DFT results

thermal ALD of iridium on Ir(111) with IrCl(CO)3 as the precursor, followed by HI and then H2, doses: 10 Pa for 2 s then 100 Pa for 10 s then 100 Pa for 10 s, with 5 s purges
functional: a mean-field microkinetic model on rev-vdW-DF2 (worse than guessing on published processes)
remark: this model missed its lab check; the model has no sink for the precursor's carbon, so any that stays limits growth; by-products leave only because the model's crowding weakens their binding; self-limited growth
net growth per cycle (GPC) of Ir at 100 °C: 0.58 atoms/nm²
net growth per cycle (GPC) of Ir at 200 °C: 10 atoms/nm²